Formula; Symmetry; Functional; Remark; Highest Γ-point phonon frequency [cm^-1]
Y2P; P4/nmm, No. 129; DFT (PBEsol); without LO-TO splitting; 262